r2SCAN meta-GGA run on amorphous 1:2:1 indium-gallium-zinc oxide, Ga atom (bonded to 5 O; to 4 O without the defect; 3.11 Å from the defect) at interstitial H (charge -1; as a hydroxyl; nearest metals Ga at 2.3 Å, Ga at 2.3 Å, Zn at 2.8 Å, Zn at 3.0 Å and In at 3.0 Å) (remark: not checked against measurements; a learned potential made the glass; metals trap two of the electrons, and in HSE06 such forms are almost never as stable as charge +1; includes a lasting rearrangement of the glass; without the cell's charged background, about 0.2 eV higher per unit of positive charge; with the core hole its sign may differ) finished: ΔE_B(Ga 1s, initial state) with respect to the pristine-film Ga average = -0.04 eV, initial-state gallium 1s core-electron binding energy minus that of the same atom without the defect = -0.20 eV
r2SCAN meta-GGA run on polar orthorhombic (Pca21) Hf0.5Zr0.5O2 with C on 3.12% of the anion sites and compensating vacancies on 3.12% of the O sites, stress-free, one quasi-random Hf16Zr16C2O60 cell, single domain, axis 1 the long one and 3 along the polarization as counted from fluorite (remark: not checked against measurements) finished: piezoelectric strain coefficient d33 = -0.4 pm/V, piezoelectric strain coefficient d31 = -2.3 pm/V, piezoelectric strain coefficient d32 = -1.8 pm/V, piezoelectric strain coefficient d15 = -1.1 pm/V, piezoelectric strain coefficient d24 = 10.9 pm/V, piezoelectric strain coefficient d33,f of a laterally clamped film, along c = -1.68 pm/V
r2SCAN meta-GGA run on amorphous gallium zinc oxide with an atomic Ga:Zn ratio of 5:1, 14 non-hydroxyl O atoms (those within 4 Å of the defect) at interstitial H (charge +1; as a hydroxyl; nearest metals Ga at 2.4 Å, Ga at 2.5 Å, Ga at 2.7 Å, Ga at 3.1 Å and Ga at 3.4 Å) (remark: not checked against measurements; a learned potential made the glass; includes a lasting rearrangement of the glass; without the cell's charged background, about 0.2 eV higher per unit of positive charge) finished: average initial-state O 1s BE shift vs. the same atoms in the defect-free cell = 0.07 eV
rev-vdW-DF2 run on Fe_5 cluster on α-cristobalite SiO2(101) with 4.9 single silanols per nm², lowest total energy among the structures sampled, no cluster-surface reaction (remark: the same calculation in r2SCAN+rVV10 missed its lab check; may include a change of the surface itself; rests on an intact structure that is metastable against reacting with the surface; a cluster changed between flat and heaped in this method; the flat form may be barely stable, or a saddle; the flat form isn't level) finished: energy gain per atom on clustering of isolated adatoms (positive if clustering is favorable) = 2.01 eV, adatom detachment energy (one atom, final state an isolated adatom) = 2.80 eV, energy per metal atom referenced to the bulk phase of the metal = 2.37 eV, E_b = (E_slab + n E_atom − E_cluster/slab)/n = 2.67 eV, dissociation energy into adsorbed 3-atom and 2-atom clusters = 3.57 eV